{"formula": "bare W(110) versus amorphous Si3N4 with 4.3 NH2 and 4.3 NH per nm²", "case": "initial uptake of bis(cyclopentadienyl)dimethylhafnium after the inhibitor acetylacetone (enol) (100 Pa; a full layer wherever it stays), precursor at 10 Pa", "xc": "transition-state theory on r2SCAN+rVV10 (no better than guessing on published processes)", "remark": "this method missed its lab check on sticking probabilities; first steps on ideal surfaces, not a film's selectivity; one patch of a glass that a learned potential made; the slab has a lower form; this approach missed its lab check on selectivity; uptake on W(110) is rough", "log10 of the uptake rate on W(110) over that on Si3N4 (150 °C)": -18.8, "log10 of the uptake rate on W(110) over that on Si3N4 (250 °C)": -15.4, "log10 of the uptake rate on W(110) over that on Si3N4 (350 °C)": -13.2}